Hf2TaGe2 in P4/mbm, no. 127 was studied in SevenNet-0 (machine-learned potential), where its formation energy from the elements equals -0.63 eV per atom.